Computed values

compound & space group & functional & remark & formation energy [eV/atom] & lab value \\
\hline
hexagonal BAs & P63/mmc & DFT (LDA) & - & 0.45 & - \\
tetragonal NbTa2C3 & I4/mmm & PW91 & doubtful: it includes the strain energy of another functional's geometry & -0.69 & - \\
monoclinic In2Cu & C2/m & optB86b-vdW & doubtful: it includes the strain energy of another functional's geometry & 0.11 & - \\
SrPbNb2O6 & Fm-3m & MACE-MPA-0 (machine-learned potential) & - & -2.49 & - \\
trigonal BiSnCuAu & P3m1 & DFT-PBE & - & -0.04 & - \\
monoclinic Bi3SbTe6 & Pm & r2SCAN+rVV10 & - & -0.23 & - \\
K2NaAlH6 & Fm-3m & PET-OMat-S (machine-learned potential) & - & -0.27 & - \\
hexagonal CdS & P63/mmc & r2SCAN+D3(BJ) & doubtful: it includes the strain energy of another functional's geometry & -0.72 & CdS (α (hexagonal), P63mc): formation enthalpy -162 kJ/mol (298 K) \\
TaNb2C3 & Immm & DFT-PBEsol & - & -0.66 & - \\
Si12C10SnGe & Amm2 & DFT-r2SCAN & - & -0.02 & - \\
monoclinic ReMoS4 & C2/m & r2SCAN+D3(BJ)-ATM & doubtful: it includes the strain energy of another functional's geometry & -0.75 & - \\
C54 TiGe2 & - & DFT-PBE & - & -0.42 & - \\
monoclinic In3YO6 & Pm & revTPSS & doubtful: it includes the strain energy of another functional's geometry & -2.02 & - \\
orthorhombic CoB & Pnma & DFT-PBEsol & - & -0.47 & - \\
cubic SnS2 & Fd-3m & PET-OMat-S (machine-learned potential) & - & -0.38 & SnS2 (hexagonal, P-3m1): formation enthalpy -153.6 kJ/mol (298.15 K) \\
tetragonal NbTi & I41/amd & MACE-MPA-0 (machine-learned potential) & - & 0.04 & - \\